compound & space group & case & method & remark & result \\
\hline
the reaction Mo(OH)Cl4* → MoCl4* + OH* on Mo/N-terminated β-Mo2N(001) & - & - & rev-vdW-DF2 & - & breaking Mo-O bond distance at the TS 2.57 Å; ν‡ (magnitude of the imaginary frequency, fixed slab) 169 1/cm; transition-state net Bader charge of the adsorbate -1.51 e; zero-point energy contribution to the forward activation barrier -0.02 eV \\
the gas-phase reaction SnMeCl3 → SnCl3 + Me & - & - & ωB97M-V//PBE0-D3(BJ) & - & bond strength as the dissociation enthalpy at T = 298 K 286.6 kJ mol⁻¹; ΔG$_{rxn}$ at 298 K and 1 bar 240 kJ mol⁻¹; ΔG$_{rxn}$ at 500 K and 1 bar 207 kJ mol⁻¹; ΔG$_{rxn}$ at 700 K and 1 bar 174 kJ mol⁻¹ \\
bare Ru(0001) & - & reaction RuO4 → RuO3* + O* at a full inhibitor layer of butylphosphonic acid (bound by BuPO3H2 → PC4H10O3* + ½ H2; 5.7 per nm²), less one molecule per cell,, 1.57 nm² cell & r²SCAN+rVV10 & other bonds change too; the reference layer relaxed to a lower form & shorter of the two reacting Ru-O distances at the TS 1.94 Å; longer of the two reacting Ru-O distances at the TS 2.17 Å; d(Ru–Ru) of the reacting atoms at the TS 2.63 Å \\
gas-phase bond fission of SiFBr yielding SiBr + F & - & - & B2GP-PLYP-D3(BJ)//ωB97X-D3(BJ) & not checked against measurements & bond dissociation energy D_0 6.20 eV \\
Mn at the Σ3 (112)[1-10] symmetric tilt grain boundary (coherent twin) in bcc Mo & - & 1.37 solute atoms per nm² & DFT (r2SCAN) & this method missed its lab check & most negative segregation energy among the sites, from the most stable site in bulk Mo (negative = attractive) -0.08 eV \\
tetragonal Pt$_{2}$Si & I4/mmm, no. 139 & - & RPBE + defect scattering theory & not checked against measurements; spin-orbit coupling would change it & residual resistivity per at.% excess Pt in the dilute limit, with Si vacancies as the compensating defect 8.01 uOhm cm \\
AlN (wurtzite), Lu content 33.3% of cation sites & - & (0001)-oriented film at -2% biaxial strain, single Al$_{32}$Lu$_{16}$N$_{48}$ special quasirandom structure, lowest unconstrained polarization-switching path found for 48 formula units & DFT (LDA) & not checked against measurements & transition-state energy for polarization switching, relative to the initial polar state 56.5 meV per formula unit \\
a-SiO$_{2}$ (4.1 OH/nm²) & - & tetrakis(tert-butoxo)hafnium adsorbed on a full inhibitor layer of bis(dimethylamino)dimethylsilane (bound by SiMe2(NMe2)2 + H* → SiC4H12N* + C2H7N; 2.1 per nm²), less one molecule per cell,, slab cell with a surface area of 1.45 nm² & ωB97M-V//r²SCAN+rVV10 & not checked against measurements; crowded by its periodic images; one patch of a glass that a learned potential made; the reference layer relaxed to a lower form; the slab has a lower form & adsorption energy for molecular (undissociated) adsorption, negative if favourable -1.25 eV \\
Pt2CdZn & P4/mmm & - & PBEsol + Boltzmann transport & the same calculation in r2SCAN missed its lab check & electrical resistivity due to phonon scattering at 295 K, current along a 3.69 uOhm cm; ρ$_{ph}$ along the c axis at 295 K 2.53 uOhm cm; ρ$_{ph}$,avg at 295 K (average over directions) 3.20 uOhm cm \\
a-HfO$_{2}$ (6.7 OH/nm²) & - & full inhibitor layer of (tert-butyl)(dimethylamino)dimethylsilane (bound by SiMe2(tBu)(NMe2) + H* → SiC6H15* + C2H7N), grafting density 1.7 molecules/nm², 1.19 nm² simulation cell & optB88-vdW//r²SCAN+rVV10 & r2SCAN+rVV10 missed its lab check on layers' densities and losses; one patch of a glass that a learned potential made; this layer may not form & average ΔE of reaction per molecule -1.23 eV; energy change on re-adsorption of the most loosely bound inhibitor molecule -1.38 eV \\
an O vacancy with added 2 H near the interface of amorphous SiO2 on amorphous InGaZnO4 (model 2) & - & 1.3 Å into the amorphous InGaZnO4 from interface 2 & hybrid DFT (HSE06) & one site in one model; shallow levels aren't counted; the passivant doesn't stay bonded at the defect & equilibrium charge state for E$_{F}$ = E$_{VBM}$ of a-InGaZnO$_{4}$ 4 e; stable charge state with the Fermi level at the conduction band minimum of a-InGaZnO$_{4}$ 2 e \\
one Hf atom on defect-free freestanding single-layer GaS & - & adatom at its adsorption site, supercell with 64 sheet atoms & HSE06+rVV10 on r²SCAN+rVV10 geometries & - & HOMO energy relative to the vacuum level on the atom's side -4.16 eV; bottom empty electronic level, measured from the vacuum level on the side where the atom sits -3.51 eV \\
amorphous oxide with a metal composition of In:Ga:Zn = 1:4:1 & - & O atom (bonded to 1 In and 2 Ga; 3.38 Å from the defect) at interstitial H (charge -1; as H on metal; nearest metals Ga at 1.6 Å, Ga at 2.2 Å, Ga at 3.2 Å, Ga at 3.3 Å and In at 3.4 Å) & DFT (r2SCAN) & not checked against measurements; a learned potential made the glass; usually not the lowest form at this charge; includes a lasting rearrangement of the glass; without the cell's charged background, about 0.2 eV higher per unit of positive charge; with the core hole its sign may differ & ΔE$_{B}$(O 1s, initial state) with respect to the pristine-film O average 0.04 eV; initial-state contribution to the O 1s binding energy shift, referenced to the same atom with no defect present 0.17 eV \\
single Ag_Al defect 4.7 Å beneath the Al-terminated (001) surface of θ-CuAl$_{2}$ & - & - & rev-vdW-DF2 & this method missed its lab check on pure metals & reaction energy ΔE for host + Ag(s) → Ag-substituted host + Al(s) 0.39 eV \\
substitutional H on an O site (H_O) in low-density amorphous InGaZnO$_{4}$ (5.53 g/cm³) & - & average, 3 sites, each with 1 Ga + 2 Zn around it & hybrid DFT (HSE06) & a learned potential made the glass; not checked against measurements; leaves out levels buried in the valence band; some of its traps are shallow in r2SCAN, and may ionise in a larger cell & ε$_{def}$ − E$_{CBM}$ (occupied Kohn-Sham level), q = -1 -1.00 eV \\
AlEt3 adsorbed on fluorinated α-Al2O3(0001), with 15.3 bridging F per nm² & - & molecular adsorption, coverage 0.73 nm⁻² & r²SCAN+rVV10 & - & sum of the net atomic Bader charges over the adsorbate 0.04 e; vacuum energy level shift on adsorption 0.03 eV \\